Simulation summary

## bare RuAl(110), surface Ru atom (bonded to H, 6 Al and 4 Ru, and to 2 C of the adsorbate; 0.2 Å above the adsorbate-free surface's top heavy atom) beside reacted ZnEt2 (split into C2H5Zn (on Ru) and C2H5 (on Ru)), coverage 1.00 per nm²
r2SCAN+rVV10 results
remark: other products may be lower
r(Ru-H): 1.83 Å
shortest Ru-Al bond distance: 2.57 Å
d_max(Ru–Al): 2.75 Å
shortest Ru–Ru bond: 2.89 Å
upper end of the Ru–Ru bond-length range: 3.17 Å
smallest r(Ru–C) to the adsorbed species: 2.21 Å

## (2×2)-O/Ru(0001) (0.25 ML, hcp hollow), surface Ru atom (bonded to H, O and 9 Ru; 1.1 Å below the adsorbate-free surface's top heavy atom; one of 2 alike) beside the adsorbed product of the step N2H4 → NHNH2* + H* (N2H4 dissociates at a bond to H), θ = 0.99 nm⁻²
r2SCAN+rVV10 results
remark: the product may have lower forms
r(Ru-H): 1.89 Å
r(Ru-O): 2.02 Å
shortest Ru–Ru bond: 2.55 Å
upper end of the Ru–Ru bond-length range: 2.85 Å

## pristine (0001) facet of β-phase Si₃N₄, Ru atom (bonded to H and 9 C, and to Si of the surface) of intact adsorbed RuCp2, θ = 0.67 nm⁻²
r2SCAN+rVV10 results
remark: the surface is metastable, as it has a lower form; partly dissociated, with a bond stretched by over 18%
r(Ru-H): 1.99 Å
shortest Ru-C bond distance: 2.16 Å
d_max(Ru–C): 2.42 Å
r(Ru_ads–Si_surf): 2.57 Å
vertical offset Δz from the highest non-H atom of the pre-adsorption surface: 2.2 Å